HSE06 + SOC gives hole transport in ordered Cd₀.₅Zn₀.₅Te (space group #8) a maximum power factor divided by relaxation time at 300 K of 5.6 ×10¹⁰ W/(m K² s), a maximum power factor divided by relaxation time at 600 K of 16 ×10¹⁰ W/(m K² s) and a maximum power factor divided by relaxation time at 900 K of 30 ×10¹⁰ W/(m K² s).